Task: estimate the r²SCAN+rVV10 result for a surface Co atom (bonded to 7 Si, and to Cl of the adsorbate; 0.4 Å below the adsorbate-free surface's top heavy atom) beside intact adsorbed MoOCl4 on bare CoSi2(111), ending in a Si-Co-Si trilayer (coverage 0.91 per nm²) (remark: partly dissociated, with a bond stretched by over 18%; at best metastable, as a reacted form is lower).
Answer: shortest Co–Si bond length 2.29 Å, d_max(Co–Si) 2.43 Å and r(Co_surf–Cl_ads) 2.36 Å